Simulation summary

When the ligand transfer F* + B(CH3)3 → CH3* + BF(CH3)2, which hands CH3 to a top Zn atom (originally bonded to 4 F and 1 O) on fluorinated wurtzite ZnO(10-10), with 11.9 F per nm² (1.34 nm² cell) is calculated with transition-state theory on r2SCAN+rVV10 (remark: this method missed its lab check on barriers; the surface is metastable, as it has a lower form), the log10 of the rate constant of crossing the barrier in s⁻¹ (from the adsorbed state, 150 °C) is 5.8, the log10 of the rate constant of crossing the barrier in s⁻¹ (from the adsorbed state, 250 °C) is 7.2 and the log10 of the rate constant of crossing the barrier in s⁻¹ (from the adsorbed state, 350 °C) is 8.1.
When the etch step (*O)(*Si)(*SiH)SiF + HF(g) + H2O(g) → (*Si)(*SiH)SiF2···*OH + H2O(g) (HF adding across the Si-O back bond, with H2O as the proton's relay; O inserted in one of its back bonds) on Si(100)-(2×1):H with one H per dimer atom (1.18 nm² cell) is calculated with transition-state theory on r2SCAN+rVV10 (remark: this method missed its lab check on barriers; the products lie above the transition state), the log10 of the rate constant of crossing the barrier in s⁻¹ (from the adsorbed state, 25 °C) is 0.8, the log10 of the rate constant of crossing the barrier in s⁻¹ (from the adsorbed state, 250 °C) is 5.2 and the log10 of the rate constant of crossing the barrier in s⁻¹ (from the adsorbed state, 600 °C) is 7.4.
We ran transition-state theory on rev-vdW-DF2//r2SCAN+rVV10 on the reaction Hf-O-H* + SiH3(NiPr2) → Hf-O-SiH3* + HNiPr2 (next cycle's ligand exchange; following O-H* + HfCl4 → O-HfCl3* + HCl and then O-HfCl3* + H2O → O-HfCl2(OH)* + HCl and then O-HfCl2(OH)* + H2O → O-HfCl(OH)2* + HCl and then O-HfCl(OH)2* + H2O → O-Hf(OH)3* + HCl; the grafted Hf is bonded to one O and one OH of the surface) on α-cristobalite SiO2(101) with 4.9 single silanols per nm² (1.63 nm² cell) (remark: r2SCAN+rVV10 missed its lab check on barriers) and found that its log10 of the rate constant of crossing the barrier in s⁻¹ (from the adsorbed state, 100 °C) is 8.4, its log10 of the rate constant of crossing the barrier in s⁻¹ (from the adsorbed state, 200 °C) is 9.1, its log10 of the rate constant of crossing the barrier in s⁻¹ (from the adsorbed state, 300 °C) is 9.6 and its log10 of the rate constant of crossing the barrier in s⁻¹ (from the adsorbed state, 400 °C) is 9.9.
When the reaction PH3(g) → PH2* + H* (dissociative adsorption) at the two atoms of one dimer (bare Si and bare Si) on clean Si(001)-(2×1) with one subsurface P atom just below the reaction site (2.36 nm² cell) is calculated with transition-state theory on r2SCAN+rVV10 (remark: this method missed its lab check on barriers; the adsorbed state is at another site), the log10 of the rate constant of crossing the barrier in s⁻¹ (from the adsorbed state, 400 °C) is 7.5, the log10 of the rate constant of crossing the barrier in s⁻¹ (from the adsorbed state, 600 °C) is 8.6, the log10 of the rate constant of crossing the barrier in s⁻¹ (from the adsorbed state, 800 °C) is 9.2 and the log10 of the rate constant of crossing the barrier in s⁻¹ (from the adsorbed state, 1000 °C) is 9.7.
When the ligand transfer O* + BBr3 → O-BBr2* + Br*, which hands Br to a top Mo atom (originally bonded to 6 O) on clean α-MoO3(010) (1.29 nm² cell) is calculated with transition-state theory on r2SCAN+rVV10 (remark: not checked against measurements; a higher saddle may lie on the way; its electronic state is in doubt; the saddle covers only a later part of the step; the slab may be too thin), the log10 of the rate constant of crossing the barrier in s⁻¹ (from the adsorbed state, 150 °C) is 6.9, the log10 of the rate constant of crossing the barrier in s⁻¹ (from the adsorbed state, 250 °C) is 7.9 and the log10 of the rate constant of crossing the barrier in s⁻¹ (from the adsorbed state, 350 °C) is 8.7.
When the reaction O-MoF5* + H2O → O-MoF4(OH)* + HF (co-reactant's ligand exchange; following O-H* + MoF6 → O-MoF5* + HF; the grafted Mo is bonded to one O of the surface) on hydroxylated α-Al2O3(0001), with 15.3 bridging OH per nm² (1.37 nm² cell) is calculated with transition-state theory on r2SCAN+rVV10 (remark: this method missed its lab check on barriers; the saddle may be that of another motion), the log10 of the rate constant of crossing the barrier in s⁻¹ (from the adsorbed state, 300 °C) is 4.4 and the log10 of the rate constant of crossing the barrier in s⁻¹ (from the adsorbed state, 400 °C) is 5.2.
When the etch step *In + *PH + HF(g) + NH3(g) → *In-F + *PH-H + NH3(g) (HF splitting its H-F bond over In and PH, with NH3 as the proton's relay) on InP(100)-(2×2), ending in P dimers with one H each (1.39 nm² cell) is calculated with transition-state theory on ωB97M-V//r2SCAN+rVV10 (remark: not checked against measurements), the log10 of the rate constant of crossing the barrier in s⁻¹ (from the adsorbed state, 25 °C) is -2.7, the log10 of the rate constant of crossing the barrier in s⁻¹ (from the adsorbed state, 250 °C) is 3.7 and the log10 of the rate constant of crossing the barrier in s⁻¹ (from the adsorbed state, 600 °C) is 7.2.
When the reaction N-H* + SiH3(NiPr2) → N-SiH3* + HNiPr2 (first ligand exchange) on AlN(10-10) with Al-NH2 and N-H surface groups, one on each top Al and N atom (0.93 nm² cell) is calculated with transition-state theory on HSE06-D3(BJ)//r2SCAN+rVV10 (remark: r2SCAN+rVV10 missed its lab check on barriers; a higher saddle may lie on the way), the log10 of the rate constant of crossing the barrier in s⁻¹ (from the adsorbed state, 100 °C) is 2.2, the log10 of the rate constant of crossing the barrier in s⁻¹ (from the adsorbed state, 200 °C) is 4.1, the log10 of the rate constant of crossing the barrier in s⁻¹ (from the adsorbed state, 300 °C) is 5.3 and the log10 of the rate constant of crossing the barrier in s⁻¹ (from the adsorbed state, 400 °C) is 6.1.